DFT results

When a neutral Si monovacancy (V_Si) in cubic platinum gallium silicide (PtGaSi) (F-43m, cubic) (48-atom host supercell, chemical potentials taken from the elemental phases) is calculated with HSE06 hybrid DFT (remark: doubtful: it includes the strain energy of another functional's geometry), the ΔEf is 1.05 eV.
We ran HSE06 hybrid DFT on a neutral Pb monovacancy (V_Pb) (next to 2 Se and 4 Te) in monoclinic Pb3Sn3SeTe5 (P2/m, monoclinic) (24-atom host supercell, chemical potentials taken from the elemental phases) (remark: doubtful: it includes the strain energy of another functional's geometry) and found that its ΔEf is 1.44 eV.
When a neutral Zr monovacancy (V_Zr) in tetragonal ordered Hf0.5Zr0.5O2 (I41/amd, tetragonal) (24-atom host supercell, chemical potentials taken from the elemental phases) is calculated with HSE06 hybrid DFT (remark: doubtful: it includes the strain energy of another functional's geometry), the ΔEf is 18.47 eV.
When a neutral Ti interstitial (Ti_i) in monoclinic zinc titanium niobium oxide (ZnTiNb2O8) (P2, monoclinic) (24-atom host supercell, chemical potentials taken from the elemental phases) is calculated with HSE06 hybrid DFT (remark: doubtful: it includes the strain energy of another functional's geometry), the ΔEf is -0.37 eV.
When a neutral Cl monovacancy (V_Cl) (2-fold site) in triclinic potassium trichlorogermanate (KGeCl3) (P-1, triclinic) (30-atom host supercell, chemical potentials taken from the elemental phases) is calculated with r2SCAN+D3(BJ)-ATM (remark: doubtful: it includes the strain energy of another functional's geometry), the ΔEf is 3.21 eV.
We ran HSE06 hybrid DFT on a neutral Sc vacancy (site 1 of 4) in Sc7Ga3N2 (Cmmm) (24-atom cell, from the pure elements) (remark: doubtful: it includes the strain energy of another functional's geometry) and found that its ΔEf is 2.52 eV.
We ran TM on neutral antisite Si on the Sn sublattice (Si_Sn) in trigonal ordered Sn0.0625Ge0.875Si0.0625 (P3m1, trigonal) (64-atom host supercell, chemical potentials taken from the elemental phases) (remark: doubtful: it includes the strain energy of another functional's geometry) and found that its ΔEf is -0.09 eV.
When a neutral V vacancy in VTa2NbC4 (R3m) (32-atom cell, from the pure elements) is calculated with HSE06 hybrid DFT (remark: doubtful: it includes the strain energy of another functional's geometry), the ΔEf is 4.80 eV.
When a neutral O vacancy (site 1 of 5) in Zr2O (P312) (36-atom cell, Zr-rich) is calculated with GGA-PBEsol, the ΔEf is -0.32 eV.
When neutral antisite S on the Te sublattice (S_Te) (site 1 of 5) in monoclinic Ge7S2Te5 (Cm, monoclinic) (56-atom host supercell, chemical potentials taken from the elemental phases) is calculated with PET-OMAD-S (machine-learned potential), the ΔEf is -0.21 eV.
We ran mBEEF on a neutral vanadium monovacancy (v_V) in cubic cesium vanadium nitride (CsVN2) (Fd-3m, cubic) (32-atom host supercell, chemical potentials taken from the elemental phases) (remark: doubtful: it includes the strain energy of another functional's geometry) and found that its ΔEf is 11.32 eV.
When a neutral Se monovacancy (V_Se) (site 5 of 5) in trigonal CdZn5SSe5 (P3m1, trigonal) (36-atom host supercell, chemical potentials taken from the elemental phases) is calculated with r2SCAN+D3(BJ), the ΔEf is 3.71 eV.
When a neutral Ti-on-Ta antisite in TiTaSi (P31m) (27-atom cell, from the pure elements) is calculated with r2SCAN meta-GGA, the ΔEf is -0.39 eV.
We ran PET-OMat-S (machine-learned potential) on a neutral Te monovacancy (V_Te) in triclinic hafnium telluride (Hf3Te) (P1, triclinic) (32-atom cell, Hf-rich growth conditions) and found that its ΔEf is 1.50 eV.
We ran PET-OMat-S (machine-learned potential) on a neutral Sn monovacancy (V_Sn) (6-fold site) in rhombohedral Co-Sn compound Co3Sn4 (R-3m, rhombohedral) (28-atom cell, Sn-rich growth conditions) and found that its ΔEf is 2.87 eV.
We ran MACE-MPA-0 (machine-learned potential) on a neutral S monovacancy (V_S) (site 2 of 4) in monoclinic ordered PtSSe0.5Te0.5 (Cm, monoclinic) (36-atom host supercell, chemical potentials taken from the elemental phases) (remark: doubtful: it includes the strain energy of another functional's geometry) and found that its ΔEf is 1.18 eV.